Computed values

At the r²SCAN level, a neutral V-on-Rh antisite (14-fold site) in Sc2VRh5B2 (P4/mbm) (40-atom cell) (remark: doubtful: a label or description may not fit the structure that was computed) shows an average outward displacement of the defect's nearest neighbors of -0.005 angstrom.
According to r²SCAN+D3(BJ)-ATM, Hf4O (R-3) has a computed gap between the highest occupied and lowest unoccupied levels of 0.000 eV.